Within r2SCAN, for the best-conducting or the mean polarisation, CaSn2 (space group Cmcm) is found to have an energy of the lowest plasmon for the best-conducting or the mean polarisation of 13.19 eV.
La₄GeBr₅ (space group No. 12) (wavelength: 633, thickness: 10) was studied in r2SCAN+rVV10, for the best-conducting or the mean polarisation, where its energy of the lowest plasmon for the best-conducting or the mean polarisation equals 9.90 eV.
Sc₃IrC₄ (space group No. 71) was studied in r2SCAN, for the best-conducting or the mean polarisation, where its energy of the lowest plasmon for the best-conducting or the mean polarisation equals 13.34 eV.
YOs2SiC (space group Cmcm) was studied in r2SCAN, for the best-conducting or the mean polarisation, where its energy of the lowest plasmon for the best-conducting or the mean polarisation equals 19.56 eV.
Hg₂AuNbF₆ (space group No. 149) was studied in r2SCAN, for the best-conducting or the mean polarisation, where its energy of the lowest plasmon for the best-conducting or the mean polarisation equals 3.14 eV.
Y3AsS2 (space group Immm) was studied in r2SCAN, for the best-conducting or the mean polarisation, where its energy of the lowest plasmon for the best-conducting or the mean polarisation equals 2.10 eV.
UTc₃C (space group No. 221) was studied in r2SCAN, for the best-conducting or the mean polarisation (remark: above a zero of ε1 at 0.48 eV that is too damped to count), where its energy of the lowest plasmon for the best-conducting or the mean polarisation equals 12.94 eV.
Within r2SCAN+rVV10, for the best-conducting or the mean polarisation, HfZrIr (space group Fmmm) (remark: above a zero of ε1 at 0.47 eV that is too damped to count) is found to have an energy of the lowest plasmon for the best-conducting or the mean polarisation of 10.12 eV.
Sr₂Mg₂Hg (space group No. 139) was studied in r2SCAN, for the best-conducting or the mean polarisation, where its energy of the lowest plasmon for the best-conducting or the mean polarisation equals 8.29 eV.
Within r2SCAN+rVV10, for the best-conducting or the mean polarisation, NaLi₄Sb₄ (space group No. 71) is found to have an energy of the lowest plasmon for the best-conducting or the mean polarisation of 3.47 eV.
Within PBEsol, for the best-conducting or the mean polarisation, SrMg₃Ga (space group No. 129) (wavelength: 300, thickness: 10) is found to have an energy of the lowest plasmon for the best-conducting or the mean polarisation of 10.66 eV.
PbY2Th2O6 (space group I4/mmm) was studied in r2SCAN, for the best-conducting or the mean polarisation, where its energy of the lowest plasmon for the best-conducting or the mean polarisation equals 1.91 eV.
AcTe (space group P63/mmc) was studied in r2SCAN, for the best-conducting or the mean polarisation, where its energy of the lowest plasmon for the best-conducting or the mean polarisation equals 11.24 eV.
Within r2SCAN, for the best-conducting or the mean polarisation, K₄Cd₆As₅ (space group No. 139) (wavelength: 1550, thickness: 10) is found to have an energy of the lowest plasmon for the best-conducting or the mean polarisation of 0.88 eV.
Within r2SCAN+rVV10, for the best-conducting or the mean polarisation, Nb6PdPt (space group Pm-3) is found to have an energy of the lowest plasmon for the best-conducting or the mean polarisation of 14.10 eV.
Tl₂MgCl₂ (space group No. 166) was studied in r2SCAN, for the best-conducting or the mean polarisation, where its energy of the lowest plasmon for the best-conducting or the mean polarisation equals 3.99 eV.